Simulation summary

Within PET-OMat, harmonic (on a structure that the potential relaxed and DFT didn't), CsMnCl<sub>4</sub> (P4/mbm) is found to have a lowest Γ-point optical phonon frequency from a machine-learned potential (negative if imaginary) of -39 1/cm, a ML-potential frequency of the top Gamma-point phonon excluding the LO shift of 329 1/cm, a lowest phonon frequency at cell-doubling wavevectors from a machine-learning potential (negative if imaginary) of -39 1/cm, a wavenumber of the largest imaginary mode from a machine-learned force field (written as negative, 0 if absent) of -39 1/cm and an upper limit of the phonon spectrum predicted by an ML potential of 373 1/cm.